Calculated properties

* the reaction AlH2(CH3)* → AlH2* + CH3* on Al/Sc-terminated Al3Sc(111): rev-vdW-DF2 Al-C separation at the saddle point for the dissociating bond 2.40 Å, ν_imag of the transition state (magnitude, slab frozen) 203 cm⁻¹, Bader charge on the adsorbate in the transition state (net) -0.89 e, ZPE difference between transition state and initial state -0.02 eV
* AlH(CH3)2F* → AlH(CH3)F* + CH3* on Al-terminated RuAl(100): rev-vdW-DF2 (remark: an earlier saddle may be higher) Al-C separation at the saddle point for the dissociating bond 3.79 Å, ν_imag of the transition state (magnitude, slab frozen) 184 cm⁻¹, Bader charge on the adsorbate in the transition state (net) -1.24 e, ZPE difference between transition state and initial state -0.02 eV
* dissociation of adsorbed Al(N(CH3)2)2(Cp) into adsorbed Al(N(CH3)2)2 and adsorbed Cp on Al/Co-terminated CoAl(110): rev-vdW-DF2 Al-C separation at the saddle point for the dissociating bond 3.06 Å, ν_imag of the transition state (magnitude, slab frozen) 70 cm⁻¹, Bader charge on the adsorbate in the transition state (net) -0.37 e, ZPE difference between transition state and initial state -0.02 eV
* the reaction Al(CH3)(Cp)* → Al(Cp)* + CH3* on Al-terminated Al3Ta(110): rev-vdW-DF2 Al-C separation at the saddle point for the dissociating bond 3.65 Å, ν_imag of the transition state (magnitude, slab frozen) 76 cm⁻¹, ZPE difference between transition state and initial state -0.04 eV